First-principles data

Q: What does PBEsol give for N substituting for C in ScAlCO in R-3m (1 in 8)?
A: The substitution energy is -2.24 eV.